Simulation summary

Q: What does G0W0@ωB97X-D3(BJ)//ωB97X-D3(BJ) give for gaseous CF3CH=CF2 (name: 1,1,3,3,3-pentafluoropropene) (remark: not checked against measurements)?
A: The binding energy of occupied level 16 (counted from the highest, with levels of like energy grouped) is 39.2 eV and the binding energy of occupied level 17 (counted from the highest, with levels of like energy grouped) is 41.1 eV.